| Compound | System | Theory | Remark | Result |
|---|---|---|---|---|
| methylated amorphous SiO2 (a model of SiOCH), with 2.8 Si-CH3 and 1.4 OH per nm² | reaction O-H* + MoO2Cl2 → O-MoO2Cl* + HCl at a full inhibitor layer of acetic acid (bound by AcOH + OH* → C2H3O2* + H2O; 0.7 per nm²), 1.45 nm² cell, gas at 10 Pa | transition-state theory on r2SCAN+rVV10 | not checked against measurements; one patch of a glass that a learned potential made; the slab may have a lower form; with estimated vibrations | Arrhenius activation energy of the surface reaction starting from the adsorbed state at 400 °C 1.10 eV; log10 A (s⁻¹), reaction from the adsorbed state, 400 °C 12.5; log10 k_fwd (k_fwd in s⁻¹, adsorbed reactant) at 400 °C 4.3; log k_b (base 10, backward reaction, s⁻¹) at 400 °C 8.8; E_a for desorption of the gaseous product (Arrhenius, 400 °C) 0.27 eV; log10(ν_des / s⁻¹) of the gaseous product at 400 °C 14.9 |
| a-InGaZnO4 at a low density of 5.24 g/cm³ | Ga atom (with a share of the trapped electrons; neighbours O at 1.88, 1.90 and 1.96 Å; nearest metal Zn at 2.51 Å; 1.62 Å from the defect) at an O vacancy (charge 0; the missing O was bonded to 2 In, 1 Ga and 1 Zn; nearest metals Ga at 1.6 Å, Zn at 1.7 Å, In at 2.5 Å, In at 3.2 Å and Ga at 3.8 Å) | LAK ΔSCF on r2SCAN geometries | not checked against measurements; a learned potential made the glass | Ga 2p XPS binding energy shift vs. the mean over Ga atoms in the defect-free film -0.68 eV |